When TlIO4 (I4_1/a) is calculated with r²SCAN, the rms atomic displacement of thallium per Cartesian direction at 298 K is 0.167 angstrom, the rms atomic displacement of iodine per Cartesian direction at 298 K is 0.140 angstrom and the rms atomic displacement of oxygen per Cartesian direction at 298 K is 0.176 angstrom.
When AgScZrS4 (Imma) is calculated with r²SCAN, the rms atomic displacement of silver per Cartesian direction at 298 K is 0.123 angstrom, the rms atomic displacement of scandium per Cartesian direction at 298 K is 0.101 angstrom, the rms atomic displacement of zirconium per Cartesian direction at 298 K is 0.102 angstrom and the rms atomic displacement of sulfur per Cartesian direction at 298 K is 0.097 angstrom.
When Ba3GeO5 (P4/ncc) is calculated with r²SCAN, the rms atomic displacement of barium per Cartesian direction at 298 K is 0.095 angstrom, the rms atomic displacement of germanium per Cartesian direction at 298 K is 0.077 angstrom and the rms atomic displacement of oxygen per Cartesian direction at 298 K is 0.120 angstrom.
We ran r²SCAN on Ra2ScO3F (I4mm) and found that its rms atomic displacement of radium per Cartesian direction at 298 K is 0.084 angstrom, its rms atomic displacement of scandium per Cartesian direction at 298 K is 0.074 angstrom, its rms atomic displacement of oxygen per Cartesian direction at 298 K is 0.097 angstrom and its rms atomic displacement of fluorine per Cartesian direction at 298 K is 0.122 angstrom.